According to DFT (PBE), silicon carbide [P6_3/mmc, No. 194] (remark: doubtful: it includes the strain energy of another functional's geometry) has a structural energy difference relative to the R3m form of 791.0 meV atom⁻¹.